First-principles data

HSE06 with spin-orbit coupling where it matters, at 300 K predicts that ordered Mg0.5Hg0.5O in R-3m has an electron density-of-states effective mass (HSE06) of 1.92 m_e.
HSE06 with spin-orbit coupling where it matters, at 300 K predicts that SrCdO2 in Pnma (carriers: electrons) has an electron density-of-states effective mass (HSE06) of 0.31 m_e.
HSE06 with spin-orbit coupling where it matters, at 300 K predicts that ordered Ba0.5Sr0.5TiO3 in P4/mmm has an electron density-of-states effective mass (HSE06) of 1.73 m_e.
HSE06 with spin-orbit coupling where it matters, at 300 K predicts that Y6WO12 in R-3 has an electron density-of-states effective mass (HSE06) of 16.79 m_e.
HSE06 with spin-orbit coupling where it matters, at 300 K predicts that beta-Y2Si2O7 in C2/m has an electron density-of-states effective mass (HSE06) of 0.54 m_e.
HSE06 with spin-orbit coupling where it matters, at 300 K predicts that CNAS (Ca3Al3NbSi2O14) has an electron density-of-states effective mass (HSE06) of 7.26 m_e.
HSE06 with spin-orbit coupling where it matters, at 300 K gives PrZrO2N in P21/c (remark: without spin-orbit coupling) an electron density-of-states effective mass (HSE06) of 0.79 m_e.
HSE06 with spin-orbit coupling where it matters, at 300 K predicts that Ra4In6O13 in Iba2 has an electron density-of-states effective mass (HSE06) of 0.25 m_e.
HSE06 with spin-orbit coupling where it matters, at 300 K predicts that BaSb2O6 in P-31m has an electron density-of-states effective mass (HSE06) of 0.44 m_e.
HSE06 with spin-orbit coupling where it matters, at 300 K gives NdLuO3 in Pnma (remark: without spin-orbit coupling) an electron density-of-states effective mass (HSE06) of 0.49 m_e.
HSE06 with spin-orbit coupling where it matters, at 300 K predicts that Bi2Mg4O9 in P-3c1 has an electron density-of-states effective mass (HSE06) of 0.35 m_e.
HSE06 with spin-orbit coupling where it matters, at 300 K gives BiNb3O9 in P21/m (carriers: electrons) an electron density-of-states effective mass (HSE06) of 1.76 m_e.
HSE06 with spin-orbit coupling where it matters, at 300 K gives Sr2ZnTeO6 in C2/m an electron density-of-states effective mass (HSE06) of 0.35 m_e.
HSE06 with spin-orbit coupling where it matters, at 300 K gives ZnV2O6 in C2/m an electron density-of-states effective mass (HSE06) of 5.65 m_e.
HSE06 with spin-orbit coupling where it matters, at 300 K gives MgZn3O4 in Cm an electron density-of-states effective mass (HSE06) of 0.28 m_e.
HSE06 with spin-orbit coupling where it matters, at 300 K gives Bi3InO6 in Cmc21 an electron density-of-states effective mass (HSE06) of 0.67 m_e.
HSE06 with spin-orbit coupling where it matters, at 300 K gives spinel Mg2GeO4 an electron density-of-states effective mass (HSE06) of 0.35 m_e.
HSE06 with spin-orbit coupling where it matters, at 300 K predicts that In5As3S3 in Pmm2 (carriers: electrons) has an electron density-of-states effective mass (HSE06) of 0.12 m_e.
HSE06 with spin-orbit coupling where it matters, at 300 K predicts that ScVO4 in Cmcm has an electron density-of-states effective mass (HSE06) of 1.19 m_e.
HSE06 with spin-orbit coupling where it matters, at 300 K predicts that orthorhombic LaInO3 in Pnma has an electron density-of-states effective mass (HSE06) of 0.44 m_e.
HSE06 with spin-orbit coupling where it matters, at 300 K gives ordered Ga0.25Al0.75N in Pm an electron density-of-states effective mass (HSE06) of 0.29 m_e.
HSE06 with spin-orbit coupling where it matters, at 300 K predicts that Sr2ZnUO6 in P21/c has an electron density-of-states effective mass (HSE06) of 38.16 m_e.
HSE06 with spin-orbit coupling where it matters, at 300 K gives thortveitite-type Cd2V2O7 an electron density-of-states effective mass (HSE06) of 2.59 m_e.
HSE06 with spin-orbit coupling where it matters, at 300 K predicts that Ba4Nb2WO12 in R-3m has an electron density-of-states effective mass (HSE06) of 1.46 m_e.
HSE06 with spin-orbit coupling where it matters, at 300 K predicts that perovskite BiInO3 in Pna21 has an electron density-of-states effective mass (HSE06) of 3.41 m_e.
HSE06 with spin-orbit coupling where it matters, at 300 K predicts that BiTaO4 in Pnna has an electron density-of-states effective mass (HSE06) of 2.26 m_e.
HSE06 with spin-orbit coupling where it matters, at 300 K gives PbZrO4 in I41/a an electron density-of-states effective mass (HSE06) of 0.44 m_e.
HSE06 with spin-orbit coupling where it matters, at 300 K predicts that foordite SnNb2O6 has an electron density-of-states effective mass (HSE06) of 5.00 m_e.
HSE06 with spin-orbit coupling where it matters, at 300 K gives SrTm2O4 in Pnma (remark: without spin-orbit coupling) an electron density-of-states effective mass (HSE06) of 0.74 m_e.
HSE06 with spin-orbit coupling where it matters, at 300 K predicts that LaNb3O9 in C2/m (carriers: electrons) has an electron density-of-states effective mass (HSE06) of 0.76 m_e.
HSE06 with spin-orbit coupling where it matters, at 300 K predicts that CaGe(BO3)2 in R-3 has an electron density-of-states effective mass (HSE06) of 1.40 m_e.
HSE06 with spin-orbit coupling where it matters, at 300 K gives BaPb(BO3)2 in R-3 an electron density-of-states effective mass (HSE06) of 1.03 m_e.